Calculated properties

crystal	space group	case	theory	remark	result
GaN	-	Cd substitutional on Ga complexed with a Zn substitutional on Ga, charge 0, spin 1, about C1 symmetry, nucleus: Ga with 4 N at 1.93 to 1.95 Å, 4.8 Å from the atom with the most spin	r2SCAN on HSE06 geometries	-	⁶⁹Ga quadrupole coupling constant 10.9 MHz; N↑ − N↓ in the atom's Voronoi cell -0.003 electrons
monoclinic ZrO2	P21/c	Se substitutional on O, O site, CN = 3 (Zr), d_avg = 2.09 Å, M = 1 μB (q = +3), 0 μB (q = +2)	DD-r2SCAN	it has rearranged away from the named sites; one charge is never the lowest (negative U)	mass-weighted atomic displacement between the relaxed +3 and +2 charge states 2.47 amu^½ Å; max. atomic displacement, +3/+2 0.26 angstrom
amorphous In-Ga oxide (In:Ga = 1:5)	-	Ga atom (bonded to 4 O; 2.67 Å from the defect) at interstitial H (charge -1; as H on metal; nearest metals Ga at 1.6 Å, Ga at 1.7 Å, Ga at 2.7 Å, Ga at 3.1 Å and Ga at 3.1 Å)	HSE06 on r2SCAN geometries	such values missed their lab check; a learned potential made the glass; usually not the lowest form at this charge	⁷¹Ga quadrupole coupling constant (C_Q) 18.2 MHz
ZnO	P63mc	O vacancy at the threading screw (c-type) dislocation, Burgers vector [0001], line along [0001], lowest core structure found, one defect per 10.4 Å of line	HSE06 on r2SCAN geometries	the same calculation in r2SCAN missed its lab check in Si	Eb to the dislocation (q = +2, Eb > 0 attractive) 2.64 eV; Eb to the dislocation (q = 0, Eb > 0 attractive) 1.69 eV
Ge	-	substitutional Bi dopant complexed with a substitutional C dopant, at the measured lattice, charge 0, spin 1/2, about C3v symmetry, nucleus: Ge with 4 Ge at 2.43 to 2.45 Å, 6.61 Å from the atom with the most spin, mean of 3 alike	PBEsol on HSE06 geometries	-	N↑ − N↓ in the atom's Voronoi cell 0.015 electrons
polar orthorhombic (Pca21) Hf0.5Zr0.5O2 with Sr on 3.12% of the cation sites and compensating vacancies on 1.56% of the O sites	-	(111) film at +3% biaxial strain, one quasi-random Zr16Hf15SrO63 cell, uniform polarization reversal with the polar and spacer layers swapping roles	GGA-PBEsol	the same calculation in r2SCAN+rVV10 missed its lab check; real films switch at far lower fields	intrinsic switching field from the maximum slope of the energy path, forward 10.9 MV/cm; intrinsic coercive field for backward switching, from the steepest slope of the energy path 10.4 MV/cm
Ge wet-etch step modeled by Ge-Ge cleavage of the GeH2(GeH3)-GeH3 cluster with F⁻(aq)	-	6 extra explicit H2O, [etchant] = 1 M, direct, adduct-free alternative to the lowest pathway found	ωB97M-V/C-PCM//B3LYP-D4	this method missed its lab check; rough, as a constrained structure stands in for a saddle; ωB97M-V's barriers for Ge and SiGe are far above those from measured etch rates	ΔG‡ at 25 °C (maximum rise in G from the reactants or any prior minimum) 146.7 kJ/mol
monoclinic HfO2	P21/c	Tc on Hf's site, charge 0, spin 3/2, about C1 symmetry, nucleus: O with 3 Hf at 2.07 to 2.13 Å, 2.71 Å from the atom with the most spin	HSE06 hybrid DFT	-	isotropic ¹⁷O hyperfine constant A_iso -7.11 MHz; ¹⁷O dipolar hyperfine coupling T (A∥ = a_iso + 2T) -2.11 MHz; ¹⁷O quadrupole coupling constant 1.71 MHz; nuclear quadrupole coupling asymmetry η 0.38; N↑ − N↓ in the atom's Voronoi cell 0.040 electrons; net s-electron spin within the atom's projector augmented-wave sphere 0.003 electrons